Computed values

[HSE06] periclase (MgO), Pb incorporated on the Mg sublattice, charge +1, spin 1/2, about Oh symmetry, nucleus: Pb with 6 O at 2.24 Å, part of the defect and with the most spin (remark: the isotropic part lacks core polarization): isotropic hyperfine splitting constant of ²⁰⁷Pb = 41607 MHz, anisotropic ²⁰⁷Pb hyperfine constant b (A∥ = a + 2b) = 0.00 MHz
[r2SCAN with HSE06 band edges] ordered In0.25Al0.75As in P-43m, no. 215, B incorporated on the As sublattice, alloy with ordered site occupancies (remark: not converged with the cell's size; such peaks were too low in GaN): photoluminescence peak energy for radiative recombination of a conduction-band electron with the defect in charge state -1 = 1.13 eV
[RPBE//rev-vdW-DF2] Al(C2H5)F2* → Al(C2H5)F* + F* step on Al-terminated D0₂₃-ZrAl3(110) (remark: this method puts whole depositions too far uphill): reaction energy relative to isolated adsorbed species, without coadsorbate interactions = 0.19 eV
[r2SCAN+rVV10//rev-vdW-DF2] reaction Ru(MeCp)2* → Ru(MeCp)* + (MeCp)* on Ru(0001) precovered with 10.1 H per nm², in-plane cell area 1.59 nm² (remark: the same calculation in rev-vdW-DF2 missed its lab check on clean surfaces' barriers; the search may have missed a lower arrangement of the layer; DFT didn't follow the whole path): barrier height from the adsorbed reactant to the transition state = 1.49 eV, E_a,app (from the gas-phase reactant) = 0.04 eV
[r2SCAN] 4H-SiC (P63mc) with V on 2.78% of the Si sites (1.3×10²¹ cm⁻³), periodic array of neutral dopants, site beside 4 C (quasi-cubic), at the undoped r2SCAN lattice, site symmetry m, no spin-orbit coupling (remark: not checked against measurements; another form is close in energy, and other methods may prefer it): magnetic moment per dopant atom = 1 Bohr magnetons, magnetisation projected onto the V atom = 0.97 Bohr magnetons, moment carried by the atoms neighbouring vanadium = -0.08 Bohr magnetons
[rev-vdW-DF2] SiH3Cl* → SiH3* + Cl*, Ni/Si-terminated NiSi(111), 1.9 acac nm⁻² precoverage, 1.54 nm² cell, acac: acetylacetonate (remark: this method missed its lab check on clean surfaces' barriers; getting through the layer probably has a higher barrier): barrier height from the adsorbed reactant to the transition state = 0.16 eV, reverse activation barrier from the separately adsorbed products = 1.25 eV, E_a,app (from the gas-phase reactant) = -0.30 eV
[r2SCAN] In-Zn-O in the amorphous phase (In:Zn at. ratio 1:3), O atom (bonded to 1 In and 3 Zn; 3.63 Å from the defect) at an O vacancy (charge 0; the missing O was bonded to 2 In and 1 Zn; nearest metals In at 2.0 Å, In at 2.1 Å, Zn at 2.6 Å, Zn at 2.8 Å and Zn at 3.4 Å) (remark: not checked against measurements; a learned potential made the glass; it may ionize in a larger cell; with the core hole its sign may differ): O 1s binding energy shift in the initial-state approximation, relative to the O mean in the pristine film = -0.41 eV, change in the atom's initial-state O 1s binding energy on introducing the defect = -0.03 eV
[r2SCAN] In-Ga-O in the amorphous phase (In:Ga at. ratio 2:1), Ga atom (neighbours O at 1.87, 1.88 and 1.91 Å; H at 1.55 Å; nearest metal Ga at 3.17 Å; 1.56 Å from the defect) at an O vacancy holding one H (charge +1; as H on metal; the missing O was bonded to 2 In and 2 Ga; nearest metals Ga at 1.8 Å, Ga at 2.6 Å, In at 2.7 Å, Ga at 3.5 Å and Ga at 3.5 Å) (remark: not checked against measurements; a learned potential made the glass; includes a lasting rearrangement of the glass; without the cell's charged background, about 0.2 eV higher per unit of positive charge; with the core hole its sign may differ): Ga 1s binding energy shift in the initial-state approximation, relative to the Ga mean in the pristine film = 0.27 eV, change in the atom's initial-state Ga 1s binding energy on introducing the defect = -0.23 eV